DFT results

Ag2Sc2PaS6 (No. 12) / r²SCAN / Ag–S nearest-neighbor distance: 2.50 angstrom / Sc–S nearest-neighbor distance: 2.60 angstrom / Pa–S nearest-neighbor distance: 2.70 angstrom
RbNiPu2S4 (Cmcm) / r²SCAN / Ni–S nearest-neighbor distance: 2.28 angstrom / Pu–S nearest-neighbor distance: 2.72 angstrom / Rb–S nearest-neighbor distance: 3.31 angstrom
Nb4H3Se2S6 (P-6m2) / r2SCAN+rVV10 / Nb–H nearest-neighbor distance: 1.94 angstrom / Nb–S nearest-neighbor distance: 2.48 angstrom / H–Se nearest-neighbor distance: 2.59 angstrom
CuAu2F8 (No. 14) / r²SCAN / Au–F nearest-neighbor distance: 1.90 angstrom / Cu–F nearest-neighbor distance: 1.92 angstrom
C14H13ClHgN4O3 (No. 9) / r2SCAN+rVV10 / C–H nearest-neighbor distance: 1.08 angstrom / O–N nearest-neighbor distance: 1.23 angstrom / distance between nearest nitrogen atoms: 1.28 angstrom / C–O nearest-neighbor distance: 1.35 angstrom / C–N nearest-neighbor distance: 1.38 angstrom / Hg–N nearest-neighbor distance: 2.10 angstrom
KRhU2S4 (No. 63) / r²SCAN / Rh–S nearest-neighbor distance: 2.34 angstrom / U–S nearest-neighbor distance: 2.70 angstrom / K–S nearest-neighbor distance: 3.10 angstrom
ScHfAs2 (No. 166) / r²SCAN / Hf–As nearest-neighbor distance: 2.71 angstrom / Sc–As nearest-neighbor distance: 2.72 angstrom
NbFeRhZn (No. 216) / r²SCAN / Fe–Zn nearest-neighbor distance: 2.63 angstrom / Nb–Fe nearest-neighbor distance: 2.63 angstrom / Rh–Zn nearest-neighbor distance: 2.63 angstrom
MgRh5In4 (No. 123) / r²SCAN / Rh–In nearest-neighbor distance: 2.72 angstrom / Mg–Rh nearest-neighbor distance: 2.73 angstrom
Ag2Ga5Al4 (No. 12) / r²SCAN / Ag–Ga nearest-neighbor distance: 2.66 angstrom / distance between nearest gallium atoms: 2.68 angstrom / Ag–Al nearest-neighbor distance: 2.69 angstrom / Ga–Al nearest-neighbor distance: 2.70 angstrom
Sm5Tb3N8 (No. 166) / r²SCAN / Tb–N nearest-neighbor distance: 2.49 angstrom / Sm–N nearest-neighbor distance: 2.50 angstrom
Ba2As2Se5 (No. 4) / r2SCAN+rVV10 / As–Se nearest-neighbor distance: 2.35 angstrom / Ba–Se nearest-neighbor distance: 3.26 angstrom
LiAcPuO5 (No. 15) / r2SCAN+U / Pu–O nearest-neighbor distance: 1.95 angstrom / Li–O nearest-neighbor distance: 2.01 angstrom / Ac–O nearest-neighbor distance: 2.44 angstrom
AuSn4Sb5 (I4/mmm) / r2SCAN+rVV10 / Au–Sb nearest-neighbor distance: 2.77 angstrom / Sn–Sb nearest-neighbor distance: 3.00 angstrom
La4AgC (C2/c) / r²SCAN / La–C nearest-neighbor distance: 2.51 angstrom / La–Ag nearest-neighbor distance: 3.12 angstrom
C24H30Dy2O18P6 (P-1) / r2SCAN+rVV10 / H–O nearest-neighbor distance: 0.99 angstrom / H–C nearest-neighbor distance: 1.08 angstrom / distance between nearest carbon atoms: 1.39 angstrom / P–O nearest-neighbor distance: 1.51 angstrom / Dy–O nearest-neighbor distance: 2.19 angstrom
ordered Cs0.25K0.75Au (No. 166) / r²SCAN / K–Au nearest-neighbor distance: 3.34 angstrom / Cs–Au nearest-neighbor distance: 3.55 angstrom
LiCd3 (No. 194) / r²SCAN / Li–Cd nearest-neighbor distance: 2.98 angstrom
CuAuBe4 (No. 216) / r²SCAN / distance between nearest beryllium atoms: 2.18 angstrom / Au–Be nearest-neighbor distance: 2.56 angstrom / Cu–Be nearest-neighbor distance: 2.56 angstrom
Y3ZnSi2 (No. 62) / r²SCAN / Zn–Si nearest-neighbor distance: 2.48 angstrom / Y–Zn nearest-neighbor distance: 2.86 angstrom / Y–Si nearest-neighbor distance: 2.94 angstrom
In3Ga (P4/mmm) / r²SCAN / In–Ga nearest-neighbor distance: 3.15 angstrom / distance between nearest indium atoms: 3.19 angstrom
Eu4Ir8As7 (No. 11) / r²SCAN / Ir–As nearest-neighbor distance: 2.39 angstrom / Eu–As nearest-neighbor distance: 2.89 angstrom
Li5Co3O8 (No. 1) / r2SCAN+U / Co–O nearest-neighbor distance: 1.81 angstrom / Li–O nearest-neighbor distance: 1.97 angstrom
Cu2FeSiS4 (No. 121) / r²SCAN / Si–S nearest-neighbor distance: 2.15 angstrom / Cu–S nearest-neighbor distance: 2.28 angstrom / Fe–S nearest-neighbor distance: 2.34 angstrom